Calculated properties

Task: estimate the GGA-PBEsol result for Ge-doped polar orthorhombic ZrO2 (Pca2₁) with Ge on 6.25% of cation sites ((001) film at 0% biaxial strain, one quasi-random Zr30Ge2O64 cell, uniform polarization reversal with oxygen crossing the cation planes, through Pbcm) (remark: not checked against measurements).
Answer: ΔEsw (switching barrier) 149.4 meV per formula unit, relative energy of the reversed state (initial state = 0, dopants not redistributed) 0.4 meV per formula unit and spontaneous polarization Ps (half the switched charge along c) 76.1 μC/cm²